DFT results

Q: What does r2SCAN+rVV10 with HSE06 band edges give for FeP2(010) on Ca3SnO(110)?
A: The hole barrier from the film into the substrate is -1.46 eV and the electron barrier from the substrate into the film is -0.09 eV.

Task: estimate the r2SCAN+rVV10 with HSE06 band edges result for MgSe(100) on Ba3GeO(010).
Answer: hole barrier from the film into the substrate -2.27 eV and electron barrier from the substrate into the film -0.31 eV

Task: estimate the r2SCAN+rVV10 with HSE06 band edges result for GdGaO3(110) on ZnO2H2(101) (remark: 4f levels left out).
Answer: hole barrier from the film into the substrate 0.48 eV and electron barrier from the substrate into the film 1.38 eV

Q: What does r2SCAN+rVV10 with HSE06 band edges give for I4/mmm Li2CN2(101) on P-3m1 CaMg2N2(0001)?
A: The hole barrier from the film into the substrate is -2.10 eV and the electron barrier from the substrate into the film is -0.49 eV.

Task: estimate the r2SCAN+rVV10 with dielectric-dependent hybrid r2SCAN band edges result for MgSiAs2(110) on MgGeAs2(110) (remark: not checked against measurements).
Answer: hole barrier from the film into the substrate -0.24 eV and electron barrier from the substrate into the film 0.05 eV

Q: What does HSE06 hybrid DFT give for CdZnTe2(112) [zincblende (110)] on AlSb(110) (remark: not checked against measurements)?
A: The hole barrier from the film into the substrate is -0.43 eV and the electron barrier from the substrate into the film is -0.45 eV.

Q: What does r2SCAN+rVV10 with HSE06 band edges give for cubic GeTe(110) on ferroelectric orthorhombic ZrO2(110)?
A: The hole barrier from the film into the substrate is 3.60 eV and the electron barrier from the substrate into the film is -1.62 eV.

Q: What does r2SCAN+rVV10 with HSE06 band edges give for ZnTe(110) on AlInAs2(100) [zincblende (110)] (remark: not checked against measurements)?
A: The hole barrier from the film into the substrate is -0.03 eV and the electron barrier from the substrate into the film is 0.60 eV.